Q: What does r2SCAN give for Ca4Mg2Co3Rh (space group C2)?
A: The net spin moment is 0.31 μB per atom.

Q: What does r2SCAN give for FeAuZn(101) (space group P4/nmm, no. 129) (11.3 Å film)?
A: The net spin moment is 0.93 μB per atom.

Task: estimate the PBEsol+SOC result for a (0001) film of MoRu2 (about 13 Å thick, with Fe for the outermost Ru).
Answer: net spin moment 0.83 μB per atom

Task: estimate the HSE06 result for the (110) surface of Fe5Co3PtNi (space group P4mm) (5.8 Å film).
Answer: net spin moment 2.24 μB per atom

Task: estimate the PBEsol result for RhPt2Zn(100) (space group I4/mmm, no. 139) (7.7 Å film).
Answer: net spin moment 0.00 μB per atom

Task: estimate the optPBE-vdW result for Pt2NiAg (space group P4/mmm).
Answer: net spin moment 0.31 μB per atom

Q: What does PBEsol give for V2Pd2AgAu (space group C2, no. 5) (remark: doubtful)?
A: The net spin moment is 0.01 μB per atom.

Task: estimate the PBEsol result for TaRuCoGa(110) (space group F-43m, no. 216) (4.3 Å film).
Answer: net spin moment 0.00 μB per atom

Task: estimate the r2SCAN result for CaCo4As2(100) (space group P4_2/mnm, no. 136) (14.4 Å film).
Answer: net spin moment 0.99 μB per atom

Task: estimate the MS-B86bl result for Ce2TeSeF2 (space group P4mm, no. 99).
Answer: net spin moment 0.33 μB per atom

Task: estimate the HSE06 result for TaMnCo2 (space group Fm-3m).
Answer: net spin moment 1.50 μB per atom

Task: estimate the r2SCAN result for the (100) surface of FePt3 (space group I4/mmm) (5.8 Å film).
Answer: net spin moment 1.14 μB per atom

Task: estimate the WC+U result for potassium chromium disulfide (KCrS2) (space group P-3m1, no. 164).
Answer: net spin moment 0.75 μB per atom

Task: estimate the optB88-vdW result for RhCo2Pt(100) (space group I-4m2, no. 119) (7.4 Å film).
Answer: net spin moment 1.20 μB per atom

Q: What does PBEsol give for MnFeSn4(100) (space group I422, no. 97) (6.5 Å film)?
A: The net spin moment is 0.66 μB per atom.

Task: estimate the r2SCAN result for VNbO4(010) (space group C2/c, no. 15) (10.0 Å film) (remark: doubtful: the cell isn't fully relaxed).
Answer: net spin moment 0.33 μB per atom

Q: What does HSE06 give for FeBiO4(110) (space group I4_1md, no. 109) (9.7 Å film)?
A: The net spin moment is 0.50 μB per atom.

Task: estimate the MVS result for a sheet of HfVS2Se2 (space group C2/m) (1 layer).
Answer: net spin moment 0.17 μB per atom

Task: estimate the r2SCAN result for Co4Cu(10-11) (space group R-3m, no. 166) (8.5 Å film).
Answer: net spin moment 1.49 μB per atom

Q: What does r2SCAN give for Mo4ReS9Te (space group Cm, no. 8)?
A: The net spin moment is 0.04 μB per atom.

Task: estimate the rVV10 result for V2CdBr6 (space group C2/m, no. 12) (remark: not the ground state).
Answer: net spin moment 0.67 μB per atom

Q: What does BLYP give for a (010) film of Pt5In (about 12 Å thick, with Ni for the outermost Pt)?
A: The net spin moment is 0.23 μB per atom.

Task: estimate the LDA result for the (110) surface of Co2Pd3Ni4 (space group C2/m) (10.2 Å film).
Answer: net spin moment 0.84 μB per atom

Task: estimate the r2SCAN result for MoMnAs(110) (space group F-43m, no. 216) (5.9 Å film) (remark: doubtful).
Answer: net spin moment 0.45 μB per atom